First-principles data

r²SCAN gives Ba₂MgPt₄In₃ (P4̄m2) an interband ε2 (3 eV) of 9.0 and an interband ε2 (5 eV) of 5.0.
r²SCAN predicts that VMoN₂ (P6₃/mmc) has an interband ε2 (0.5 eV) of 46, an interband ε2 (0.75 eV) of 36, an interband ε2 (1 eV) of 30, an interband ε2 (1.25 eV) of 27, an interband ε2 (1.5 eV) of 25 and an interband ε2 (2 eV) of 15.
r²SCAN gives CaScNi₂As₂ (P6₃/mmc) an interband ε2 (0.5 eV) of 11, an interband ε2 (0.75 eV) of 6.3, an interband ε2 (1 eV) of 8.8, an interband ε2 (1.25 eV) of 9.0, an interband ε2 (1.5 eV) of 10 and an interband ε2 (2 eV) of 13.
r²SCAN predicts that GdPdPtIn (P63mc) has an interband ε2 (3 eV) of 10 and an interband ε2 (5 eV) of 7.9.
r²SCAN predicts that LaPdCuP₂ (I4̄m2) has an interband ε2 (0.5 eV) of 27, an interband ε2 (0.75 eV) of 18, an interband ε2 (1 eV) of 15, an interband ε2 (1.25 eV) of 23, an interband ε2 (1.5 eV) of 18 and an interband ε2 (2 eV) of 14.
r²SCAN predicts that Zr₂CuSi₂ (C2/m) has an interband ε2 (0.5 eV) of 37, an interband ε2 (0.75 eV) of 25, an interband ε2 (1 eV) of 24, an interband ε2 (1.25 eV) of 27, an interband ε2 (1.5 eV) of 25 and an interband ε2 (2 eV) of 19.
r²SCAN gives ScPtSi (P-62m) an interband ε2 (3 eV) of 12 and an interband ε2 (5 eV) of 11.
r²SCAN predicts that LaYPdCu (Amm2) has an interband ε2 (0.5 eV) of 73, an interband ε2 (0.75 eV) of 57, an interband ε2 (1 eV) of 33, an interband ε2 (1.25 eV) of 22, an interband ε2 (1.5 eV) of 16 and an interband ε2 (2 eV) of 14.
r²SCAN gives SrPd₃Ga₅ (Cmcm) an interband ε2 (3 eV) of 10 and an interband ε2 (5 eV) of 5.3.
r²SCAN gives BaPdSnSi₂ (I4mm) an interband ε2 (0.5 eV) of 45, an interband ε2 (0.75 eV) of 27, an interband ε2 (1 eV) of 30, an interband ε2 (1.25 eV) of 15, an interband ε2 (1.5 eV) of 12 and an interband ε2 (2 eV) of 17.
r²SCAN predicts that Ti₃Ru₄Al (R3̄m) has an interband ε2 (3 eV) of 29 and an interband ε2 (5 eV) of 13.
r²SCAN gives CrMn₂SbN (P4/mmm) an interband ε2 (3 eV) of 12 and an interband ε2 (5 eV) of 6.9.
r²SCAN predicts that Ir₄SiP (P4/mmm) has an interband ε2 (3 eV) of 15 and an interband ε2 (5 eV) of 9.4.
r²SCAN predicts that ordered PdSn₀.₅Si₀.₅ (P2₁/m) has an interband ε2 (3 eV) of 14 and an interband ε2 (5 eV) of 7.4.
r²SCAN gives Ba₂PtSn₆ (P3̄m1) an interband ε2 (3 eV) of 15 and an interband ε2 (5 eV) of 6.8.
r²SCAN gives Ba₂ZnSn₇ (P4̄m2) an interband ε2 (0.5 eV) of 35, an interband ε2 (0.75 eV) of 35, an interband ε2 (1 eV) of 37, an interband ε2 (1.25 eV) of 34, an interband ε2 (1.5 eV) of 25 and an interband ε2 (2 eV) of 21.
r²SCAN gives Ca₂Ni₃RuSi₄ (P4̄m2) an interband ε2 (0.5 eV) of 54, an interband ε2 (0.75 eV) of 37, an interband ε2 (1 eV) of 30, an interband ε2 (1.25 eV) of 32, an interband ε2 (1.5 eV) of 28 and an interband ε2 (2 eV) of 17.
r²SCAN predicts that Cu₃Zn (Pm3̄m) has an interband ε2 (0.5 eV) of 33, an interband ε2 (0.75 eV) of 9.1, an interband ε2 (1 eV) of 4.4, an interband ε2 (1.25 eV) of 2.7, an interband ε2 (1.5 eV) of 2.1 and an interband ε2 (2 eV) of 3.3.
r²SCAN predicts that SrAgAuZn2 (Imm2) has an interband ε2 (0.5 eV) of 78, an interband ε2 (0.75 eV) of 56, an interband ε2 (1 eV) of 43, an interband ε2 (1.25 eV) of 30, an interband ε2 (1.5 eV) of 21 and an interband ε2 (2 eV) of 9.6.
r²SCAN predicts that LaMg2AgAu4 (R-3m) has an interband ε2 (3 eV) of 8.7 and an interband ε2 (5 eV) of 4.0.
r²SCAN+rVV10 gives SrCuSb (P6̄m2) an interband ε2 (0.5 eV) of 3.9, an interband ε2 (0.75 eV) of 0.01, an interband ε2 (1 eV) of 0.00, an interband ε2 (1.25 eV) of 0.02, an interband ε2 (1.5 eV) of 0.45 and an interband ε2 (2 eV) of 14.
r²SCAN predicts that PdAgAu (C2) has an interband ε2 (3 eV) of 9.8 and an interband ε2 (5 eV) of 4.7.
r²SCAN+U predicts that Cu₃MgFe₄O₁₂ (Im3̄) has an interband ε2 (3 eV) of 6.9 and an interband ε2 (5 eV) of 3.5.
r²SCAN predicts that Y2Cu4AlSi3 (P-4m2) has an interband ε2 (0.5 eV) of 61, an interband ε2 (0.75 eV) of 28, an interband ε2 (1 eV) of 22, an interband ε2 (1.25 eV) of 16, an interband ε2 (1.5 eV) of 14 and an interband ε2 (2 eV) of 16.